r2SCAN on r2SCAN+rVV10 geometries gives a surface O atom (bonded to 2 Al, and to Al of the adsorbate; accepting an H bond from O; level with the adsorbate-free surface's top heavy atom) beside the adsorbed product of the step O-AlMe(OiPr)* + H2O2 → O-Al(OMe)(OiPr)* + H2O (earlier: AlMe2(OiPr) monomer binds at O-H and loses Me as CH4) on hydroxylated α-Al2O3(0001) termination with 15.3 μ-OH/nm² (surface coverage 0.73 nm⁻²) (remark: the product may have lower forms) a net Bader charge of the oxygen atom in the ground state of -1.64 e and a q_Bader(O) with the core hole (hole charge included) of -0.92 e.

r2SCAN ΔSCF on r2SCAN+rVV10 geometries gives a surface In atom (bonded to 5 O; 1.5 Å below the adsorbate-free surface's top heavy atom) beside the adsorbed product of the step O-H* + AlCl3 → O-AlCl2* + HCl on hydroxylated bixbyite In2O3(111), with 3.4 bridging OH per nm² (coverage 0.56 per nm²) (remark: its lab check passed, but had no case like this; the product may have lower forms) a XPS chemical shift of In 3d5/2 from the substrate component of 0.52 eV, an initial-state contribution to the In 3d5/2 core-level shift relative to the substrate peak of 0.47 eV and a screening component of the substrate-referenced indium 3d5/2 binding-energy shift of 0.05 eV.

HSE06 (partly with r2SCAN force constants) + T-matrix and Boltzmann transport gives Co on Zn's site in wurtzite ZnO (P63mc) (neutral, 3 unpaired electrons, 1e20 defects/cm³, averaged over directions) (remark: the same calculation in r2SCAN missed its lab check; leaves out scattering by the defect's spin or reorientation; the change in the bonds probably reaches beyond the atoms calculated) a 300 K lattice thermal conductivity with phonon MFPs boundary-limited to 20 nm of 10.9 W/(m K), a 300 K lattice thermal conductivity with phonon MFPs boundary-limited to 100 nm of 22.4 W/(m K) and a 300 K lattice thermal conductivity with phonon MFPs boundary-limited to 1000 nm of 39.2 W/(m K).

r2SCAN predicts that Ta on Al's site in wurtzite AlN (P63mc) (charge +1, 1 unpaired electron) has a distance of the tantalum atom from its nominal lattice position of 0.19 Å.